Q: What does DFT-r2SCAN give for a two-dimensional structure of monoclinic WTeS in C2/m (2 layers)?
A: The EA is 3.72 eV.

Q: What does HSEsol give for a two-dimensional structure of Hf6Te5SeS6?
A: The EA is 4.83 eV.

Q: What does DFT-PBE give for the (11-20) trigonal TlIn2P3 surface in P3m1 (4.2 Å film)?
A: The EA is 3.52 eV.

Task: estimate the BLYP result for the (10-10) 2H-Si surface (13.3 Å film, hydrogen-capped).
Answer: EA 3.49 eV

Task: estimate the DFT-PBE result for the (11-20) trigonal In2PSb surface in P3m1 (4.4 Å film).
Answer: EA 3.62 eV

Task: estimate the DFT-r2SCAN result for the (110) surface of Cs2MoTlF6 in Fm-3m (10.1 Å film).
Answer: EA 2.19 eV

Q: What does DFT-r2SCAN give for the (0001) alpha-quartz BeF2 surface (10.6 Å film)?
A: The EA is 2.20 eV.

Q: What does PW91 give for the (0 1 0) monoclinic Mg2STe surface in Cm (4.3 Å film)?
A: The EA is 3.00 eV.